r2SCAN+rVV10 gives cubic NaSrBi [F-43m] an average volume per atom of 38.3 Å3/atom.
PBE gives Tl2Sr2Se3 [R-3m] an average volume per atom of 33.1 Å3/atom.